According to PBE-D3(BJ), CFI (SiO$_{2}$) at 0.7 bar and 310 K has an energy above the quartz form of 9.08 kJ/mol per T.

At the PBE-D3(BJ) level, ATS-type AlPO4 at 310 K and 0.7 bar shows an energy above the quartz form of 10.2 kJ/mol per T.